Computed values

Formula; Symmetry; Theory; Energy of mixing from CdS and HgS in the P63mc structure [meV/atom]
trigonal CdHg5S6; P31m, #157; r2SCAN; 1.996
CdHgS2; Cm; rev-vdW-DF2; 3.330
orthorhombic Cd2HgS3; Cmc21, #36; PET-OMat-S+D3(BJ) (machine-learned potential); 2.168
orthorhombic CdHg2S3; Cmc21, #36; PBE; 3.428